DFT results

[PBEsol on HSE06 geometries] α-aluminium oxide, O monovacancy adjacent to Al-site Ca (V_{O}–Ca_{Al}), charge 0, spin 1/2, about C1 symmetry, nucleus: Ca with 5 O at 2.09 to 2.44 Å, part of the defect, 3.03 Å from the atom with the most spin (remark: the isotropic part lacks core polarization): ⁴³Ca Fermi contact coupling = -74.5 MHz, anisotropic ⁴³Ca hyperfine constant b (A∥ = a + 2b) = -7.17 MHz
[DD-PBE0 on HSE06 geometries] monoclinic ZrO2 (P21/c), Ca on Zr's site next to Ta on Zr's site, charge 0, spin 1/2, about C1 symmetry, nucleus: Ca with 7 O at 2.25 to 2.41 Å, part of the defect, 2.28 Å from the atom with the most spin (remark: this charge is never the stable one; the isotropic part lacks core polarization): ⁴³Ca Fermi contact coupling = 2.68 MHz, anisotropic ⁴³Ca hyperfine constant b (A∥ = a + 2b) = -0.20 MHz
[HSE] w-aluminum nitride, H at an interstitial site adjacent to Al-site Ca (H_{i}–Ca_{Al}), charge +1, spin 1/2, about C1 symmetry, nucleus: Ca with 5 N at 2.17 to 2.86 Å, part of the defect, 2.24 Å from the atom with the most spin (remark: the isotropic part lacks core polarization): ⁴³Ca Fermi contact coupling = -23.8 MHz, anisotropic ⁴³Ca hyperfine constant b (A∥ = a + 2b) = -6.85 MHz